Computed values

Compound & Space group & Theory & Result \\
\hline
In$_2$P$_3$N$_7$ & C2/c & HSE06 & theoretical least direct gap 2.47 eV; theoretical band gap with spin-orbit coupling 2.29 eV \\
Nb$_2$Bi$_5$O$_{12}$ & C2/m & HSE06 & theoretical least direct gap 1.75 eV \\
CuBaKTeO$_6$ & Imm2 & HSE06 & theoretical least direct gap 2.01 eV; theoretical band gap with spin-orbit coupling 1.73 eV \\
Al$_6$ZnAs$_4$Se$_4$ & I-42m & HSE06 & theoretical least direct gap 2.50 eV \\
MoS8 & P-1 & HSE06 & theoretical least direct gap 2.03 eV \\
AlInO$_3$ & Pnma & HSE06 & theoretical least direct gap 4.40 eV; density 5.32 g/cm³; energy above competing phases 9 meV/atom \\
AgAl2Br8 & C2/m & HSE06 & theoretical least direct gap 1.18 eV; theoretical band gap with spin-orbit coupling 1.17 eV \\
Sn5(PO4)6 & R3 & HSE06 & theoretical least direct gap 5.62 eV; theoretical band gap with spin-orbit coupling 5.29 eV \\